Crystal  Case  Functional  Remark  Result
adsorbed P2 on Ru(0001)  -  rev-vdW-DF2  a pose with a barely broken bond is lower; some starts fell apart, so it may be short-lived  q$_{ads}$ (Bader) -0.19 e; adsorbate-induced work function change, one adsorbate per 1.02 nm² -0.04 eV; maximum harmonic vibrational wavenumber of the adsorbate 377 cm-1
MeSH adsorbed on dried amorphous SiO2, with strained, exposed Si and 1.4 free OH per nm²  undissociated, 0.69 molecules/nm²  r2SCAN+rVV10  one small patch, and a learned potential made the glass; the surface is metastable, as it has a lower form  adsorbate net charge from Bader analysis 0.10 e; ΔE$_{vac}$ on adsorption -0.89 eV